r2SCAN run on P-site-doped AlP (F-43m) with 3.8×10²⁰ Ge atoms per cm³ (1.56% of that sublattice), periodic doping, neutral charge state, lattice vectors held at pristine r2SCAN values, 3m symmetry at the dopant, SOC off (remark: not checked against measurements; another form is close in energy, and other methods may prefer it; the valence band edge is ill-defined) finished: computed mean energy of the second-lowest minority-spin impurity band in the gap (above the valence band edge) = 0.62 eV, computed bottom of the second-lowest minority-spin impurity band in the gap (above the valence band edge) = 0.49 eV, computed top of the second-lowest minority-spin impurity band in the gap (above the valence band edge) = 0.76 eV, filling of the second-lowest minority-spin impurity band in the gap = 0.0 %, share on Ge of the second-lowest minority-spin impurity band in the gap = 35 %, share on Ge's neighbors of the second-lowest minority-spin impurity band in the gap = 17 %